Computed values

Compound	Space group	Method	Result
AsClTe	P6_3mc	rVV10	lowest Γ-point phonon frequency excluding acoustic modes (imaginary reported as negative) 27.20 cm⁻¹
HfO8SiTi2	Cmm2	MACE-MPA-0 (machine-learned potential)	lowest Γ-point phonon frequency excluding acoustic modes (imaginary reported as negative) -70.55 cm⁻¹
Rb2PdO2	Cmc21	DFT-PBEsol	lowest Γ-point phonon frequency excluding acoustic modes (imaginary reported as negative) 18.70 cm⁻¹
Ti2Pd5	C2/c	DFT-PBEsol	lowest Γ-point phonon frequency excluding acoustic modes (imaginary reported as negative) 80.12 cm⁻¹
F6HgKLi	P312	PET-MAD-S 1.6 (machine-learned potential)	lowest Γ-point phonon frequency excluding acoustic modes (imaginary reported as negative) 88.52 cm⁻¹
VAu	P21/m	DFT (r2SCAN)	lowest Γ-point phonon frequency excluding acoustic modes (imaginary reported as negative) 31.95 cm⁻¹
Ca8Y	I4/mmm	SevenNet-0 (machine-learned potential)	lowest Γ-point phonon frequency excluding acoustic modes (imaginary reported as negative) 75.56 cm⁻¹
AgNi3Sn3	Cm	DFT-PBEsol	lowest Γ-point phonon frequency excluding acoustic modes (imaginary reported as negative) 77.66 cm⁻¹
NbTi2Zn3	P4/mmm	PET-MAD-S 1.6 (machine-learned potential)	lowest Γ-point phonon frequency excluding acoustic modes (imaginary reported as negative) 99.11 cm⁻¹
AsCa2MgSb	Cmc2_1	PET-OMat-S (machine-learned potential)	lowest Γ-point phonon frequency excluding acoustic modes (imaginary reported as negative) 62.26 cm⁻¹
Ti2V3C4	C2/m	PET-OMAD-S (machine-learned potential)	lowest Γ-point phonon frequency excluding acoustic modes (imaginary reported as negative) 201.6 cm⁻¹
C3Mo2W4	Cm	DFT-PBEsol	lowest Γ-point phonon frequency excluding acoustic modes (imaginary reported as negative) 104.3 cm⁻¹
Pb4Se5Sn	C2/m	DFT-PBEsol	lowest Γ-point phonon frequency excluding acoustic modes (imaginary reported as negative) 41.59 cm⁻¹
Ir2Sn3	C2/c	DFT-PBEsol	lowest Γ-point phonon frequency excluding acoustic modes (imaginary reported as negative) 60.73 cm⁻¹
Fe2Sb3	R-3c	PET-OMat-S (machine-learned potential)	lowest Γ-point phonon frequency excluding acoustic modes (imaginary reported as negative) 74.01 cm⁻¹
Mo2NbW	F-43m	MACE-MPA-0 (machine-learned potential)	lowest Γ-point phonon frequency excluding acoustic modes (imaginary reported as negative) 177.7 cm⁻¹
CoFeGe2Sc	I-4m2	DFT (r2SCAN)	lowest Γ-point phonon frequency excluding acoustic modes (imaginary reported as negative) 133.9 cm⁻¹
HgSnBi2	R-3m	DFT-PBEsol	lowest Γ-point phonon frequency excluding acoustic modes (imaginary reported as negative) 55.73 cm⁻¹
Zr3SnN	Cmcm	PET-OMAD-S (machine-learned potential)	lowest Γ-point phonon frequency excluding acoustic modes (imaginary reported as negative) 94.20 cm⁻¹
AlNiTi2	I4/mmm	PET-OMat-S (machine-learned potential)	lowest Γ-point phonon frequency excluding acoustic modes (imaginary reported as negative) 117.2 cm⁻¹
Ca2CuLa	P4mm	DFT-PBEsol	lowest Γ-point phonon frequency excluding acoustic modes (imaginary reported as negative) 77.00 cm⁻¹
Rb2CdSbH	P21/m	PET-OMat-S (machine-learned potential)	lowest Γ-point phonon frequency excluding acoustic modes (imaginary reported as negative) 27.95 cm⁻¹
Ca2Ga2Sr	P4/mbm	DFT-PBEsol	lowest Γ-point phonon frequency excluding acoustic modes (imaginary reported as negative) 59.34 cm⁻¹
Au3CuNi2Sn6	P-31m	SevenNet-0 (machine-learned potential)	lowest Γ-point phonon frequency excluding acoustic modes (imaginary reported as negative) 37.95 cm⁻¹
potassium hexafluoroplatinate(V)	R-3m	SevenNet-l3i5 (machine-learned potential)	lowest Γ-point phonon frequency excluding acoustic modes (imaginary reported as negative) -46.30 cm⁻¹
Ba5SSe4	Immm	DFT-PBEsol	lowest Γ-point phonon frequency excluding acoustic modes (imaginary reported as negative) 49.46 cm⁻¹
Br6Mn2Pb	C2/m	SevenNet-0+D3(BJ) (machine-learned potential)	lowest Γ-point phonon frequency excluding acoustic modes (imaginary reported as negative) 23.81 cm⁻¹
Zr3TaSi2	Fmm2	DFT-PBEsol	lowest Γ-point phonon frequency excluding acoustic modes (imaginary reported as negative) 127.6 cm⁻¹
Cu8In	I4/mmm	DFT-PBEsol	lowest Γ-point phonon frequency excluding acoustic modes (imaginary reported as negative) 110.0 cm⁻¹
CaNbO4	P-1	DFT-PBEsol	lowest Γ-point phonon frequency excluding acoustic modes (imaginary reported as negative) 121.5 cm⁻¹; direction-averaged optical dielectric constant 4.074; zero-frequency electronic refractive index (directional average) 2.018
MnRhTe	F-43m	DFT-PBEsol	lowest Γ-point phonon frequency excluding acoustic modes (imaginary reported as negative) 169.1 cm⁻¹
Ag8Al	I4/mmm	DFT-PBEsol	lowest Γ-point phonon frequency excluding acoustic modes (imaginary reported as negative) 83.21 cm⁻¹